First-principles data

compound & space group & theory & shear modulus G [GPa] & elastic modulus [GPa] & Poisson's ratio & crystallographic density Dx [g/cm3] & B [GPa] & elastic anisotropy index Aᵁ \\
\hline
Gd1 Li1 Te2 & R-3m & r²SCAN+rVV10 & 21.2 & 53.2 & 0.25 & 6.03 & 35.5 & 0.20 \\